[r²SCAN+rVV10] β-Ga2O3(010), hydroxylated, terminal OH 5.8 nm⁻², bridging OH 5.8 nm⁻², reaction O-GaMe2* + N2O → O-GaMe(OMe)* + N2 (oxidant's insertion; following O-H* + GaMe3 → O-GaMe2* + CH4; the grafted Ga is bonded to one O and one OH of the surface), cell cross-section 1.37 nm² parallel to the surface: Ga-O distance at the transition state (a bond that the reaction forms) = 2.09 Å, C-O distance at the transition state (a bond that the reaction forms) = 2.22 Å, Ga-C distance at the transition state (a bond that the reaction breaks) = 2.16 Å, O-N distance at the transition state (a bond that the reaction breaks) = 1.50 Å, lower bound on the transition state's imaginary frequency = 756 cm-1